HSE06-D3(BJ)//r2SCAN+rVV10 with a ωB97M-V cluster correction predicts that the reaction O-H* + Ta(OEt)5 → O-Ta(OEt)4* + EtOH (first ligand exchange) on (101) face of α-cristobalite (SiO₂) bearing 4.9 single silanols (≡Si–OH) per square nanometre (in-plane supercell area of 1.63 nm²) (remark: r2SCAN+rVV10 missed its lab check on barriers; the path ends above the lowest product, and the step's own rise may be far lower) has an overall energy barrier including desorption (largest rise from any state to a subsequent one) of 1.14 eV.